First-principles data

[HISS] Ca₂La₄Sn₂AsN (space group I4/mmm) (remark: without LO-TO splitting): highest phonon wavenumber at q = 0 (without LO–TO splitting) = 377 cm-1
[DFT-PBEsol] Cd4HgZnTe6 (space group P3m1) (remark: without LO-TO splitting): highest phonon wavenumber at q = 0 (without LO–TO splitting) = 181 cm-1